Simulation summary

We ran HSE06 hybrid DFT on orthorhombic GaAl2B2N5 in No. 44 and found that its formation energy is -1.0 eV per atom.

When a freestanding sheet of InGaSeTe is calculated with r²SCAN+rVV10 (remark: doubtful), the CBM depth below vacuum is 4.4 eV.

We ran HSE06 hybrid DFT on a (010) slab of monoclinic Zr2CoGa in No. 11 (11.3 Å film) and found that its E_vac − E_F is 3.9 eV.

When a (001) slab of orthorhombic Ra2PdO3 in No. 71 (20.2 Å film) is calculated with PET-MAD-S 1.6 (machine-learned potential), the surface energy is 0.4 J/m².

When a (001) slab of orthorhombic BaCa2Sn in No. 63 (18.0 Å film) is calculated with HSE03+SOC (remark: doubtful: it includes the strain energy of another functional's geometry), the surface energy is 0.6 J/m².

We ran BLYP on a (010) slab of monoclinic Ba2N2F in No. 15 (8.2 Å film) and found that its IP is 0.4 eV.

When orthorhombic MgCu2SnSe4 in No. 31 is calculated with r2SCAN meta-GGA, the calculated band gap is 0.3 eV.

When RuFeIr4 in Pmmm is calculated with DFT (PBEsol), the density of states within about 0.4 eV of the Fermi energy is 1.008 states/eV per atom, the electron spin polarization in an energy window around E_F is -0.57 % and the highest spin moment of any atom is 2.138 Bohr magnetons.

We ran DFT (PBEsol) on a (110) slab of tetragonal TiTa4Mo5 in No. 123 (6.8 Å film) and found that its surface energy is 2.9 J/m².

We ran HSE06 hybrid DFT on a (101) slab of tetragonal Y3CuZn2 in No. 123 (6.6 Å film) and found that its E_vac − E_F is 3.7 eV.

We ran r2SCAN meta-GGA on Pd5Zn2Al in I4/mmm and found that its formation energy is -0.6 eV per atom.

When the (010) surface of Ag4Al3 in Cm (4.4 Å film) is calculated with vdW-DF-cx (remark: doubtful: it includes the strain energy of another functional's geometry), the surface energy is 1.3 J/m².